| formula | symmetry | experimental value | functional | result |
|---|---|---|---|---|
| ZrRh | Pnma | - | DFT (r2SCAN) | mass density 8.91 g/cm³; E_hull (compound itself excluded from the hull) -81 meV per atom; atomization energy per atom 6.44 eV per atom; density of states at the Fermi energy 0.41 per eV per atom |
| SrCdGe₂O₆ | R3 | - | DFT (r2SCAN) | mass density 6.10 g/cm³; E_hull (compound itself excluded from the hull) 86 meV per atom; atomization energy per atom 4.76 eV per atom |
| K₂CdTe₂ | Immm | - | r2SCAN+rVV10 | mass density 4.15 g/cm³; E_hull (compound itself excluded from the hull) 151 meV per atom; atomization energy per atom 2.51 eV per atom |
| CsH | P63/mmc | CsH (Fm-3m): density 3.43 g/cm³, cohesive energy 82.7 kcal/mol (298 K) | r2SCAN+rVV10 | mass density 3.69 g/cm³; E_hull (compound itself excluded from the hull) 8 meV per atom; atomization energy per atom 1.85 eV per atom |
| BaAg₂Bi₂ | P4/nmm | - | DFT (r2SCAN) | mass density 8.70 g/cm³; E_hull (compound itself excluded from the hull) 9 meV per atom; atomization energy per atom 2.94 eV per atom; density of states at the Fermi energy 0.31 per eV per atom |
| MgAlSi | Pnma | - | DFT (PBEsol) | mass density 2.51 g/cm³; density of states at the Fermi energy 0.28 per eV per atom |
| Y₂MgPd₂ | P4/mbm | - | DFT (PBE) | mass density 6.11 g/cm³; E_hull (compound itself excluded from the hull) 5 meV per atom; atomization energy per atom 4.23 eV per atom; density of states at the Fermi energy 0.75 per eV per atom |
| BaN₂ | C2/c | - | r2SCAN+rVV10 | mass density 5.04 g/cm³ |
| Cs₃Ta₃O₆(BO₃)₂ | P31m | - | DFT (r2SCAN) | mass density 6.86 g/cm³; atomization energy per atom 6.41 eV per atom |
| ZrAu₂ | I4/mmm | - | DFT (r2SCAN) | mass density 14.31 g/cm³; atomization energy per atom 4.82 eV per atom; density of states at the Fermi energy 0.338 per eV per atom |
| LuAsSe | P4/nmm | - | rev-vdW-DF2 | mass density 8.66 g/cm³; density of states at the Fermi energy 0.194 per eV per atom |
| CaIr₃B₂ | P6/mmm | - | DFT (r2SCAN) | mass density 13.32 g/cm³; atomization energy per atom 6.62 eV per atom; density of states at the Fermi energy 0.16 per eV per atom |
| Sr₆MgCd | P4/mmm | - | DFT (r2SCAN) | mass density 3.02 g/cm³; E_hull (compound itself excluded from the hull) 20 meV per atom; atomization energy per atom 1.79 eV per atom; density of states at the Fermi energy 0.96 per eV per atom |
| Cs₃BaF₅ | P6̄m2 | - | DFT (r2SCAN) | mass density 4.84 g/cm³; E_hull (compound itself excluded from the hull) 59 meV per atom; atomization energy per atom 4.18 eV per atom |
| CoPtO2 | R-3m | - | r2SCAN+rVV10 | mass density 11.72 g/cm³; E_hull (compound itself excluded from the hull) -124 meV per atom; atomization energy per atom 5.32 eV per atom; density of states at the Fermi energy 0.10 per eV per atom |
| TiMoB | Cmcm | - | DFT (r2SCAN) | mass density 7.04 g/cm³; E_hull (compound itself excluded from the hull) 3 meV per atom; atomization energy per atom 6.13 eV per atom; density of states at the Fermi energy 0.47 per eV per atom |